* V2AlAs3 [#143]: r²SCAN+rVV10 highest magnetic moment on any atom 1.78 μ_B, spontaneous magnetization 0.06 T, magnitude of the spin polarization at the Fermi level 14 %, energy of the lowest non-ferromagnetic order relative to the ferromagnetic state -73 meV per magnetic atom
* MgNi4S5 [#82]: r²SCAN+rVV10 highest magnetic moment on any atom 1.06 μ_B, spontaneous magnetization 0.00 T, energy of the lowest non-ferromagnetic order relative to the ferromagnetic state -47 meV per magnetic atom
* PdVSe4 [P-3m1]: r2SCAN (remark: the magnetic order is undecided) highest magnetic moment on any atom 1.47 μ_B, spontaneous magnetization 0.11 T, magnitude of the spin polarization at the Fermi level 53 %, energy of the lowest non-ferromagnetic order relative to the ferromagnetic state 0.0 meV per magnetic atom
* Ti6VFe5N2 [#166]: r2SCAN highest magnetic moment on any atom 2.37 μ_B, spontaneous magnetization 0.42 T, magnitude of the spin polarization at the Fermi level 23 %
* CuAl2O4 [I41/amd]: r²SCAN+U highest magnetic moment on any atom 0.75 μ_B, spontaneous magnetization 0.00 T, energy of the lowest non-ferromagnetic order relative to the ferromagnetic state -3.9 meV per magnetic atom
* FeNiPd2As2 [P-4m2]: r2SCAN highest magnetic moment on any atom 1.78 μ_B, spontaneous magnetization 0.00 T, magnitude of the spin polarization at the Fermi level 0.00 %, energy of the lowest non-ferromagnetic order relative to the ferromagnetic state -64 meV per magnetic atom
* Sr8Mo8O23 [#139]: r2SCAN highest magnetic moment on any atom 0.84 μ_B, spontaneous magnetization 0.01 T, magnitude of the spin polarization at the Fermi level 54 %
* K2CuCo2(SH)S3 [#39]: r2SCAN highest magnetic moment on any atom 2.19 μ_B, spontaneous magnetization 0.00 T, energy of the lowest non-ferromagnetic order relative to the ferromagnetic state -103 meV per magnetic atom
* CsMn4SbS3 [#63]: HSE06 highest magnetic moment on any atom 4.23 μ_B, spontaneous magnetization 0.00 T, energy of the lowest non-ferromagnetic order relative to the ferromagnetic state -289 meV per magnetic atom
* Ti6IrCu [#99]: r2SCAN (remark: the magnetic order is undecided) highest magnetic moment on any atom 0.47 μ_B, spontaneous magnetization 0.00 T, magnitude of the spin polarization at the Fermi level 0.00 %, energy of the lowest non-ferromagnetic order relative to the ferromagnetic state -3 meV per magnetic atom
* BaSr2Tc3O9 [#139]: HSEsol highest magnetic moment on any atom 1.53 μ_B, spontaneous magnetization 0.00 T, energy of the lowest non-ferromagnetic order relative to the ferromagnetic state -450 meV per magnetic atom
* LaFe4Al8 [#1]: r2SCAN (remark: the magnetic order is undecided) highest magnetic moment on any atom 2.92 μ_B, spontaneous magnetization 0.00 T, magnitude of the spin polarization at the Fermi level 0.00 %, energy of the lowest non-ferromagnetic order relative to the ferromagnetic state -5 meV per magnetic atom
* Cr5B2 [Cmmm]: r2SCAN highest magnetic moment on any atom 2.03 μ_B, spontaneous magnetization 0.07 T, magnitude of the spin polarization at the Fermi level 27 %, energy of the lowest non-ferromagnetic order relative to the ferromagnetic state -106 meV per magnetic atom
* Cd2CoO4 [#70]: r2SCAN highest magnetic moment on any atom 2.93 μ_B, spontaneous magnetization 0.00 T, energy of the lowest non-ferromagnetic order relative to the ferromagnetic state -61 meV per magnetic atom
* ErMo3 [#14]: r2SCAN (remark: 4f moments left out) highest magnetic moment on any atom 0.10 μ_B, spontaneous magnetization 0.00 T, magnitude of the spin polarization at the Fermi level 3 %
* Ni2FeGe [#225]: r2SCAN highest magnetic moment on any atom 3.04 μ_B, spontaneous magnetization 0.00 T, magnitude of the spin polarization at the Fermi level 0.00 %, energy of the lowest non-ferromagnetic order relative to the ferromagnetic state -5 meV per magnetic atom
* Cr4O7 [#2]: r2SCAN highest magnetic moment on any atom 2.15 μ_B, spontaneous magnetization 1.10 T, magnitude of the spin polarization at the Fermi level 100 %, energy of the lowest non-ferromagnetic order relative to the ferromagnetic state 27 meV per magnetic atom
* NbV3Cr4Al4 [#164]: PBEsol highest magnetic moment on any atom 1.80 μ_B, spontaneous magnetization 0.29 T, magnitude of the spin polarization at the Fermi level 1 %
* CuRuO3 [#65]: r2SCAN highest magnetic moment on any atom 1.12 μ_B, spontaneous magnetization 0.00 T, magnitude of the spin polarization at the Fermi level 0.00 %, energy of the lowest non-ferromagnetic order relative to the ferromagnetic state -46 meV per magnetic atom
* MnAl2 [#129]: r2SCAN highest magnetic moment on any atom 3.07 μ_B, spontaneous magnetization 0.00 T, magnitude of the spin polarization at the Fermi level 0.00 %, energy of the lowest non-ferromagnetic order relative to the ferromagnetic state -44.2 meV per magnetic atom
* Co2RhSi [P42/mnm]: r2SCAN highest magnetic moment on any atom 1.64 μ_B, spontaneous magnetization 0.00 T, magnitude of the spin polarization at the Fermi level 0.00 %, energy of the lowest non-ferromagnetic order relative to the ferromagnetic state -15 meV per magnetic atom
* Ba2CrRuO6 [R-3m]: r2SCAN highest magnetic moment on any atom 2.06 μ_B, spontaneous magnetization 0.00 T, energy of the lowest non-ferromagnetic order relative to the ferromagnetic state -286 meV per magnetic atom
* CuTiO2(TeO3) [#14]: r²SCAN+rVV10 highest magnetic moment on any atom 0.68 μ_B, spontaneous magnetization 0.00 T, energy of the lowest non-ferromagnetic order relative to the ferromagnetic state -3 meV per magnetic atom
* KSr5Ru3Ta2O18 [R3]: r2SCAN highest magnetic moment on any atom 1.46 μ_B, spontaneous magnetization 0.00 T, energy of the lowest non-ferromagnetic order relative to the ferromagnetic state -54.3 meV per magnetic atom